When AuSn3 (P4/mmm) is calculated with rSCAN (remark: doubtful: it includes the strain energy of another functional's geometry), the formation energy from the elements is 0.17 eV atom⁻¹.

We ran r2SCAN+rVV10 on SrCuOSe (Cmcm) and found that its formation energy from the elements is -1.47 eV atom⁻¹.

When W3Ag (P2/m) is calculated with GGA-PBEsol (remark: doubtful: it includes the strain energy of another functional's geometry), the formation energy from the elements is 0.51 eV atom⁻¹.

When HfW2TaO8 (P2/m) is calculated with PW91 (remark: doubtful: it includes the strain energy of another functional's geometry), the formation energy from the elements is -2.42 eV atom⁻¹.

When Pb2Hg3S5 (I-4m2) is calculated with GGA-PBEsol, the formation energy from the elements is -0.21 eV atom⁻¹.

When HfTiN2 (P3m1) is calculated with optB86b-vdW (remark: doubtful: it includes the strain energy of another functional's geometry), the formation energy from the elements is -1.95 eV atom⁻¹.

We ran SevenNet-0 (machine-learned potential) on SnSi3CGe3 (Cm) and found that its formation energy from the elements is 0.18 eV atom⁻¹.

We ran GGA-PBE on VTiNbO6 (Cm) and found that its formation energy from the elements is -2.65 eV atom⁻¹.

We ran PBE+D3(BJ) on Ge9Si (R3m) (remark: doubtful: it includes the strain energy of another functional's geometry) and found that its formation energy from the elements is 0.01 eV atom⁻¹.

We ran r²SCAN on AgNO3 (R3m) and found that its formation energy from the elements is -0.28 eV atom⁻¹. In experiments on AgNO3 (Pbca), the formation enthalpy is -123.6 kJ/mol, or -0.2562 eV/atom (298 K).

We ran GGA-PBEsol on CuPt-ordered Ga2PAs and found that its formation energy from the elements is -0.35 eV atom⁻¹.

We ran LDA on WMoCuAl5 (P4/mmm) and found that its formation energy from the elements is -0.22 eV atom⁻¹.

We ran BLYP on CdSiCTe (P3m1) (remark: doubtful: it includes the strain energy of another functional's geometry) and found that its formation energy from the elements is 0.63 eV atom⁻¹.

We ran r²SCAN on LaAlTa2O8 (C2) (remark: doubtful: it includes the strain energy of another functional's geometry) and found that its formation energy from the elements is -3.22 eV atom⁻¹.

When Cs2Ge2Cl5Br (Cmmm) is calculated with GGA-PBEsol, the formation energy from the elements is -1.39 eV atom⁻¹.

When ThTi2O6 (C2/c) is calculated with SevenNet-0 (machine-learned potential), the formation energy from the elements is -3.37 eV atom⁻¹. In experiments on ThTi2O6 (brannerite, C2/m), the formation enthalpy is -3095 kJ/mol (drop solution calorimetry).